First-principles data

According to r2SCAN+rVV10, Ba2Cu3O4Br2 [#12] (remark: the magnetic order is undecided) has a net magnetic moment μ of 0.09 μB per atom. According to r²SCAN, YP5 (yttrium pentaphosphide) [#11] has a net magnetic moment μ of 0.00 μB per atom. According to r2SCAN+rVV10, CsBe2As2 [#139] has a net magnetic moment μ of 0.00 μB per atom. At the HSEsol level, Rb2SiOS2 [#12] shows a net magnetic moment μ of 0.00 μB per atom.